compound, symmetry, theory, magnetic moment [μB/atom]
Li₂BeS₂, "I4̄2d, No. 122", DFT-HSE06, 0.00
MgTi₂O₅, "C2/c, No. 15", DFT-r2SCAN, 0.00
GeRe2O6, P42/mnm, DFT-r2SCAN, 0.00
Ga₃Al₃O₈, "Cm, No. 8", DFT-r2SCAN, 0.00